Q: What does r²SCAN+rVV10 give for a full inhibitor layer of 1,2,4-triazole (bound by triazole → C2H3N3*) on clean ruthenium (0001) surface (1.57 nm² supercell, coverage of 3.8 molecules/nm²)?
A: The average nitrogen–ruthenium distance for the bonds that attach the adsorbate to the surface is 2.10 angstrom, the average carbon–ruthenium distance for the bonds that attach the adsorbate to the surface is 2.34 angstrom, the average Bader partial charge of the largest surface-bound fragment of a molecule is -0.94 e and the inhibitor-induced change in the dipole moment of the cell, relative to the uninhibited surface, positive if its positive end points away from the surface is 1.77 e Å.